First-principles data

PET-OMat-S (machine-learned potential) gives GaLiC (space group F-43m) (remark: without LO-TO splitting) a highest Γ-point phonon frequency of 516 cm^-1.

DFT (r2SCAN) predicts that RhMnTiSi (space group F-43m) (remark: without LO-TO splitting) has a highest Γ-point phonon frequency of 312 cm^-1.